Calculated properties

PBEsol+SOC predicts that tetragonal Zn$_{4}$NiPt$_{5}$ [P4/mmm, no. 123] has a net moment of 0.1 μB/atom.
PBEsol+D3(BJ) gives trigonal Hg$_{4}$Cd$_{2}$S$_{3}$Se$_{3}$ [P3m1, no. 156] (biaxially strained by +3.6% in the (0001) plane) (remark: doubtful: the gap is so narrow that the bands may be crossed or inverted) a computed smallest direct gap of 0.078 eV.
r²SCAN+rVV10 predicts that orthorhombic Zr$_{2}$C$_{3}$ [Cmcm, no. 63] has a density of states within about 0.2 eV of the Fermi level of 0.158 states/eV per atom.
SevenNet-l3i5 (machine-learned potential) gives CuNi2In [I-4m2] a shear modulus (Hill average) of 41.05 GPa, a Young's modulus (Hill average) of 111.8 GPa, an elastic constant C11 of 168.2 GPa, an elastic constant C12 of 129.0 GPa, an elastic constant C13 of 117.1 GPa and an elastic constant C33 of 158.4 GPa.
r2SCAN gives tetragonal Ag$_{3}$Nb [P4/nmm, no. 129] (-1% axial strain in the [001] direction) a reflectance at 589 nm of 66.93 %, a refractive index at 589 nm of 2.104, an extinction coefficient at 589 nm of 3.977, a refractive index at 193 nm of 1.044 and an extinction coefficient at 193 nm of 1.778.
SevenNet-0 (machine-learned potential) predicts that tetragonal CdTl$_{2}$CaF$_{6}$ [P4/mmm, no. 123] (at a pressure of 3 GPa) has a volume of 17 Å³/atom.
LDA predicts that tetragonal ZnCdCs$_{2}$F$_{6}$ [P4/mmm, no. 123] (P4/mmm site ordering, fraction of unlike pairs = 33%) (remark: doubtful: it includes the strain energy of another functional's geometry) has an energy relative to the Fm-3m order of 16.34 meV/atom.
PBEsol gives Ce2FeGe4 [Amm2] (+2% uniaxial strain along [100]) a net moment of 0.1 μB/atom.
PET-OMAD-S (machine-learned potential) predicts that orthorhombic CuNiRu [Imm2, no. 44] (under uniaxial strain of +2.4% in the [010] direction, other dimensions fixed) has an energy relative to the unstrained cell of 5.617 meV/atom and a uniaxial stress, positive in tension of 6.183 GPa.
PBEsol gives tetragonal Al$_{8}$Fe$_{4}$Hf [I4/mmm, no. 139] (at a pressure of 2.5 GPa) a density of states within about 0.4 eV of the Fermi level of 0.534 states/eV per atom, a spin polarisation near the Fermi level of -15.72 %, a largest spin moment on one atom of 1.231 μB, a magnetocrystalline anisotropy (positive for an easy axis) of -0.103 meV/atom, a magnetocrystalline anisotropy per volume (positive for an easy axis) of -1.233 MJ/m³ and an orbital moment of the most magnetic element of 0.031 μB.
HSE06 predicts that tetragonal Ag$_{5}$Ti [P4/mmm, no. 123] has a net moment of 0.2 μB/atom.
r2SCAN gives tetragonal Zn$_{2}$CuCaSe$_{4}$ [I$\bar{4}$2m, no. 121] (+2.4% axial strain in the [110] direction) a computed band gap of 0.0 eV.
r2SCAN predicts that cubic SnCo$_{4}$U [F$\bar{4}$3m, no. 216] (+1.5% axial strain in the [111] direction) has a volume of 14 Å³/atom.
PBEsol predicts that monoclinic Pd$_{8}$TeSe [C2, no. 5] (biaxially strained by +1% in the (001) plane) has a volume of 16 Å³/atom.
r²SCAN+SOC predicts that monoclinic Co$_{3}$Sc$_{6}$AsP$_{2}$ [C2, no. 5] (at a pressure of 10 GPa) has a density of states within about 0.4 eV of the Fermi level of 0.604 states/eV per atom.
LDA predicts that ReF6 [R-3] (at 4 GPa) has a net moment of 0.1 μB/atom.